DFT-PBEsol gives La2FeAlO6 (R-3) ((0001)-plane biaxial strain: -1.5%) an out-of-plane strain ε⊥ for the (0001) orientation of 1.139 %.